r2SCAN+rVV10 run on LaCoPdP2 [P4/nmm], (110) surface, 4.1 Å film finished: work function φ = 3.42 eV
r2SCAN+SOC run on Ga2 In1 Pd8(001) [Immm, orthorhombic], thickness t = 6.1 Å finished: N(E) within ~0.2 eV of EF = 0.511 states/eV per atom
DFT (PBEsol) run on La1 Sc1 Zn4 [F-43m, cubic], Ti atom occupying a Sc lattice site, 1 in every 4 substituted finished: lattice constant a = 7.561 Å, average nearest-neighbor distance at the 16-coordinate dopant site = 3.150 Å, ΔV/V (per-atom volumes) = -0.958 %
HSEsol run on Mg1 N2 Zn2(10-11) [P-3m1, trigonal], thickness t = 10.2 Å finished: calculated direct band gap = 1.217 eV
SCAN run on pyrite-type PtN2, Zr atom occupying a Pt lattice site, 1 in every 8 substituted (remark: doubtful: it includes the strain energy of another functional's geometry) finished: substitutional energy = -2.03 eV
WC run on NaSrPb3B3N6 [R-3m] (remark: doubtful: it includes the strain energy of another functional's geometry) finished: NaSr4B3N6–NaPb4B3N6 mixing energy (Im-3m endmembers as reference) = -6.429 meV atom⁻¹
r2SCAN meta-GGA run on CaYIr [F-43m], (110) surface, 7.1 Å film finished: mean distance to the closest neighbouring atom = 2.804 Å, film thickness measured between the outermost atomic centers = 5.206 Å, min. internuclear distance = 2.703 Å
DFT (PBEsol) run on Mo5 Nb6 Pt1 [Immm, orthorhombic] finished: θD from elastic constants = 402.6 K
DFT (PBEsol) run on Mn2 O7 Ta2(110) [C2/m, monoclinic], thickness t = 10.5 Å (remark: not the ground state) finished: largest atomic spin magnetic moment = 4.109 μ_B
PET-OMat-S (machine-learned potential) run on C8 Cs1 [P6/mmm, hexagonal] finished: formation enthalpy = -0.17 eV atom⁻¹ [expt.: C8 Cs1 (phase not stated): formation enthalpy = -0.0973 eV/atom (from graphite and excess metal)]
HSE12s run on SrRu2IrGa4 [R-3m], Mn substituting for Ir, 1 in 4 finished: N(E) within ~0.4 eV of EF = 0.393 states/eV per atom, spin polarization around the Fermi energy = -4.03 %, largest atomic spin magnetic moment = 4.279 μ_B
vdW-DF2 run on YHBrI [P-6m2], neutral I vacancy, 32-atom cell finished: calculated widest gap in the density of states around EF = 1.857 eV, calculated E_LUMO − E_HOMO = 0.473 eV
r2SCAN+D3(BJ) run on Ir5 Mg1 W4(110) [P4/mmm, tetragonal], thickness t = 7.9 Å finished: work function φ = 4.86 eV
HISS run on Co2 Hf1 P2 [P-3m1, trigonal] finished: N(E) within ~0.2 eV of EF = 0.400 states/eV per atom
r2SCAN meta-GGA run on Cr2 K2 O8 Pb1 [R-3m, rhombohedral], neutral Pb antisite on the Cr site, supercell size: 26 atoms finished: total spin magnetic moment of the cell = 2 μ_B, largest atomic spin magnetic moment = 0.454 μ_B
r2SCAN meta-GGA run on Al2 As3 In1 [P1, triclinic], Cd atom occupying an In lattice site (site 2 of 2), 1 in every 4 substituted finished: lattice constant a = 4.062 Å, cell length b = 7.166 Å, lattice constant c = 10.91 Å, average nearest-neighbor distance at the 4-coordinate dopant site = 2.605 Å, ΔV/V (per-atom volumes) = -0.286 %